DFT results

ordered Ta$_3$Te$_{1.5}$S$_{0.5}$ (Amm2, #38) | r2SCAN+D3(BJ) | lowest optical phonon at the zone centre (negative if imaginary) 48.55 cm⁻¹